Simulation summary

r²SCAN run on W3O8 in #55 finished: formation energy from the elements = -2.27 eV per atom [observed: W3O8 (monoclinic): formation enthalpy -2274 kJ/mol (298 K)]